PBE run on La3US4 [No. 65] finished: E_form = -1.9 eV per atom
r²SCAN run on Sr2(SO4)F2 [No. 121] finished: net spin moment = 0.0 μ_B/atom